Calculated properties

Compound & Symmetry & Case & Method & Remark & Result \\
\hline
V₂CAs₂ & R3̄m, no. 166 & +1.5% (0001) biaxial strain, out-of-plane dimension fixed & r2SCAN+D3(BJ) & doubtful: the average over energy may be far from the value at the Fermi level itself, and can even change the other way & DOS within ~0.2 eV of EF 0.597 states/eV per atom \\
ordered W₀.₅Mo₀.₅Ni & P4/mmm, no. 123 & - & MS2 & - & DOS within ~0.2 eV of EF 0.999 states/eV per atom \\
Gd₂B₃C₂ & Cmmm, no. 65 & - & HSEsol & - & theoretical band-gap energy 0.00 eV \\
FeSbTe & P21/c & - & AM05 & doubtful: it includes the strain energy of another functional's geometry & enthalpy of formation -0.22 eV atom⁻¹ \\